Simulation summary

Task: estimate the PBEsol result for substitutional Rh on the Ta site at the 1/2⟨111⟩ 71° mixed dislocation in tantalum metal [Im-3m] (dislocation with b = 1/2⟨111⟩ lying along ⟨111⟩ in the (110) slip plane, defect–image distance 8.5 Å along the line).
Answer: bulk value of the shortest Rh bond length 2.81 angstrom and Lowdin charge of Rh, bulk 0.25 e

Q: What does PBEsol give for substitutional Rh on the Ag site at the 1/2⟨110⟩ edge dislocation in elemental silver [Fm-3m] (dislocation with b = 1/2⟨110⟩ lying along ⟨112⟩ in the (111) slip plane, defect–image distance 9.9 Å along the line)?
A: The bulk value of the shortest Rh bond length is 2.83 angstrom and the Lowdin charge of Rh, bulk is -0.33 e.

Task: estimate the PBEsol result for Pt-site Rh impurity at the 60° dislocation (b = 1/2⟨110⟩) in platinum [Fm-3m] (dislocation with b = 1/2⟨110⟩ lying along ⟨110⟩ in the (111) slip plane, defect–image distance 8.3 Å along the line).
Answer: nearest-neighbor distance of Rh at the dislocation core 2.69 angstrom, Loewdin partial charge of the rhodium atom at the dislocation core 0.10 e, lowest-energy site to core center distance 5.8 angstrom and percentage excess in Voronoi volume at its preferred site in the pristine core -1.1 %